DFT results

1. CuScSi2O6 [C2/c]: PBE directionally averaged hole effective mass (harmonic mean) 3.040 m_0